Calculated properties

1. wurtzite gallium mononitride [P6₃mc], nitrogen antisite on the gallium site (N(Ga)), charge +1, C3v symmetry, local vibrational mode: the 2nd highest of 5, mainly a stretch of N-N, degenerate, in a phonon gap: DFT (r2SCAN) (remark: its lab check passed, but had no case like this) harmonic wavenumber 512 cm-1, harmonic wavenumber (¹⁵N in place of ¹⁴N at the defect's N) 509 cm-1, harmonic wavenumber (¹⁵N in place of ¹⁴N at an N 1.51 Å from the defect's N) 506 cm-1
2. β-trisilicon tetranitride, oxygen-carbon pair (O(N)–C(Si)), charge -1, C1 symmetry, local vibrational mode: the 2nd highest of 2, mainly a stretch of Si-C, in a phonon gap: HSE06 at r2SCAN's lattice (remark: its lab check passed, but had no case like this; may lie within the host's longitudinal optical band) harmonic wavenumber 763 cm-1